formula, space group, system, theory, room-temperature width of the acceptor's emission band [eV], defect's Huang-Rhys factor
Ta4Co5Sb5, I-4, Fe on Co's site, "the study of a defect (r²SCAN, along one configuration coordinate)", 0.27, 8.3